O/TiN(111) (1 ML in bulk-continuation N sites, 1/3 of the O present as OH), N atom (in C8H27MoN4; bonded to H, 2 C and Mo; donating 2 H bonds to O; one of 3 alike) of reacted Mo(NMe2)4 (turned into C8H27MoN4 (with H3 from the slab, on O)), surface coverage 1.08 nm⁻² by r²SCAN ΔSCF on r²SCAN+rVV10 geometries (remark: its lab check passed, but had no case like this; an idealized termination; other products may be lower) → initial-state part of the N 1s shift (relative to the substrate's own line) 1.27 eV